Task: estimate the PBEsol result for MnPd4Al5 (No. 123) (remark: without LO-TO splitting).
Answer: highest optical phonon frequency at Γ 339 cm^-1

Task: estimate the LDA result for the Sc3O (10-10) surface (No. 167) (thickness t = 4.8 Å).
Answer: electronic density of states near the Fermi level (within about 0.2 eV) 1.416 states/eV per atom